Calculated properties

crystal  system  method  remark  Na–N interatomic distance (3 closest N neighbours) [angstrom]  Na–N stretching force constant for the 3 nearest N neighbors [eV/Å²]  separation between sodium and its 4th closest neighboring nitrogen atom [angstrom]  bond-stretching force constant k between Na and its 4th closest N atom [eV/Å²]
wurtzite gallium(III) nitride  Na substitutional on Ga, defect charge +1, spin magnetic moment 3 μ<sub>B</sub>  HSE  from a small supercell, whose images affect the defect strongly  2.21  3.7  2.26  2.7